MoTaSe4 (P-6m2), neutral point defect Ta_i, 24-atom supercell, referenced to the pure elements by r2SCAN meta-GGA (remark: doubtful: it includes the strain energy of another functional's geometry) -> formation enthalpy 1.18 eV
TiRuO4 (Cmmm), (010) surface, 6.6 Å film by DFT (PBEsol) -> magnetization M 0.17 μB/atom
Co3Fe (P-6m2), point defect Ga_Fe, on 1 of 9 sublattice sites by DFT (PBEsol) -> substitution energy -0.83 eV
NiLiO6I (P312) by DFT (PBE) -> bulk modulus B 65 GPa